First-principles data

RPBE predicts that Re<sub>4</sub>Y<sub>2</sub>Si<sub>2</sub>BC (C2/m, no. 12) (remark: doubtful: the cell and its end members may not have kept one structure) has an enthalpy of mixing ΔH<sub>mix</sub> from the Cmcm end members YRe<sub>2</sub>SiC and YRe<sub>2</sub>SiB of -13.17 meV atom⁻¹.